Calculated properties

LAK predicts that B2 VRu [Pm-3m] (+3% uniaxial strain along [111]) has a calculated band gap Eg of 0.0 eV. Measurements on unstrained VRu (CsCl type, Pm-3m) find a band gap of 0 eV (a metal, no gap).
PET-MAD-S 1.6 (machine-learned potential) gives Li3Cl2At [Imm2] a GH of 7.88 GPa, a VRH-averaged elastic modulus E of 20.95 GPa, a Poisson's ratio (Voigt–Reuss–Hill average) of 0.329, an aggregate compressional wave velocity VP of 3.031 km/s, a polycrystalline transverse sound velocity of 1.531 km/s and a Debye temperature from elastic constants of 175.2 K.
HSE06 predicts that Rh3Ga [Pm-3m] has a calculated band gap Eg of 0.0 eV.
r2SCAN gives V6C3N [R3] an electronic DOS in a window of about ±0.2 eV centered on the Fermi energy of 0.634 states/eV per atom.